Simulation summary

[DFT (PBE)] V2RuFe(1 1 0) surface (space group P4/mmm), 8.3 Å thick film: E_vac − EF = 4.34 eV
[DFT (PBE)] L11 PtAg(10-10) surface, 4.1 Å thick film: E_vac − EF = 5.13 eV
[DFT (PBE)] WMo (space group Cmmm), (010) surface, 6.7 Å film: E_vac − EF = 4.89 eV
[DFT (r2SCAN)] ZrCl, sheet: E_vac − EF = 3.78 eV
[DFT (PBE)] Cu2NiSn(1 0 0) surface (space group Pmn2_1), 8.5 Å thick film: E_vac − EF = 4.49 eV
[DFT (r2SCAN)] TaNb2N3(10-10) surface (space group R32), 4.4 Å thick film: E_vac − EF = 3.96 eV
[DFT (PBE)] FeAl(1 1 0) surface (space group Pm-3m), 10.2 Å thick film: E_vac − EF = 4.56 eV
[DFT (LDA)] CoPtSi2 (space group Pmc21), (010) surface, 5.9 Å film: E_vac − EF = 4.77 eV
[DFT (PBE)] CaCdZn(0 1 0) surface (space group Ima2), 4.0 Å thick film: E_vac − EF = 2.73 eV
[DFT (r2SCAN)] MoGe2, thin (001)-oriented layer, thickness of about 12 Å, with substitution of the outermost Ge by Al: E_vac − EF = 3.48 eV
[revPBE+D3(BJ)] SnCuO2 (space group P4mm), sheet, 1 layer (remark: doubtful): E_vac − EF = 5.00 eV
[DFT (PBE)] B20 CrSi(0 0 1) surface, 4.5 Å thick film (remark: doubtful): E_vac − EF = 4.58 eV [observed: CrSi (P213): work function 3.47 eV (298 K)]
[DFT (LDA)] Ca2CuO2Cl2(1 0 0) surface (space group I4/mmm), 3.8 Å thick film: E_vac − EF = 5.66 eV
[RPBE] MnVO4(1 0 0) surface (space group Cmmm), 9.4 Å thick film: E_vac − EF = 6.26 eV
[PBE+D3(BJ)] LiCd, thin (111)-oriented layer, thickness of about 8 Å, with substitution of the outermost Cd by In: E_vac − EF = 4.19 eV
[DFT (PBEsol)] NiGe, thin (100)-oriented layer, thickness of about 8 Å, with substitution of the outermost Ge by Si: E_vac − EF = 4.82 eV
[PBE+D3(BJ)] NbSSe (space group P3m1), 2D form, 3-layer slab (remark: doubtful): E_vac − EF = 4.90 eV
[PBE+D3(BJ)] TlGaSeTe (space group P-3m1), 2D form, 2-layer slab: E_vac − EF = 4.56 eV
[DFT (PBEsol)] ordered Zr0.5Ti0.5Si2(0 1 0) surface (space group Amm2), 3.6 Å thick film: E_vac − EF = 4.37 eV
[PBE+D3] fcc Cu(1 1 1) surface, 10.3 Å thick film: E_vac − EF = 4.82 eV [observed: work function 4.94 eV (single crystal, (111) face, clean surface)]
[DFT (PBE)] ScHfSi(10-10) surface (space group P6_3/mmc), 8.1 Å thick film: E_vac − EF = 3.25 eV
[DFT (r2SCAN)] MoIrCuAl6(1 0 0) surface (space group I4mm), 8.0 Å thick film: E_vac − EF = 4.40 eV
[DFT (r2SCAN)] AgCu2Sn(11-20) surface (space group P-6m2), 4.1 Å thick film (remark: doubtful): E_vac − EF = 4.31 eV
[DFT (PBE)] Sn4As3(10-11) surface (space group R-3m), 7.0 Å thick film: E_vac − EF = 4.40 eV
[DFT (PBE)] L10 MnGa(1 1 0) surface (space group P4/mmm), 7.7 Å thick film: E_vac − EF = 4.49 eV
[optB88-vdW] LaIrP(1 1 0) surface (space group I4_1md), 8.7 Å thick film: E_vac − EF = 3.73 eV
[DFT (PBEsol)] ordered PdGe0.5Si0.5(1 0 0) surface (space group Pmn2_1), 5.2 Å thick film: E_vac − EF = 4.59 eV
[DFT (PBE)] B2 CoFe(1 1 0) surface (space group Pm-3m), 4.0 Å thick film: E_vac − EF = 4.44 eV
[DFT (PBE)] Nb3AsP2 (space group Imm2), (010) surface, 15.2 Å film: E_vac − EF = 4.62 eV
[DFT (PBEsol)] PtPdNi2Si2(11-20) surface (space group P3m1), 5.8 Å thick film: E_vac − EF = 4.90 eV
[DFT (LDA)] rutile VO2(1 0 0) surface (space group P4_2/mnm), 6.8 Å thick film: E_vac − EF = 5.90 eV [observed: VO2 (P21/c): work function 4.81 eV]
[DFT (PBEsol)] rock-salt TiN (space group Fm-3m), (001) surface, 10.6 Å film: E_vac − EF = 3.01 eV [observed: TiN (Fm-3m): work function 3.74 eV (approximate value)]